surface Ni(PF3)4 splitting into Ni(PF3)3 and PF3, all adsorbed, on Al/Ni-terminated NiAl(110) precovered with 1.8 CH3CH(CH2)CH3 per nm², cell cross-section 1.64 nm^2 | harmonic transition-state theory on RPBE//rev-vdW-DF2 (remark: only an estimate, as no saddle converged; may be too fast, as any rise to the separated fragments isn't counted; the reactant is unbound in this method, so this means little) | log10(k1/s⁻¹), forward step, T = 200 °C -12.4 | log10(k1/s⁻¹), forward step, T = 300 °C -7.9 | log10(k1/s⁻¹), forward step, T = 400 °C -4.7
amorphous ternary oxide containing gallium and zinc in a mole ratio of 1 to 2, O atom (bonded to 1 Ga and 2 Zn; to 2 Ga and 2 Zn without the defect; 2.23 Å from the defect) at an O vacancy (charge 0; the missing O was bonded to 1 Ga and 3 Zn; nearest metals Ga at 1.4 Å, Zn at 2.0 Å, Zn at 2.4 Å, Zn at 2.5 Å and Ga at 3.4 Å) | DFT (r2SCAN) (remark: such values missed their lab check; a learned potential made the glass; includes a lasting rearrangement of the glass) | ¹⁷O NMR quadrupolar coupling parameter C_Q 5.36 MHz | quadrupole asymmetry parameter η 0.84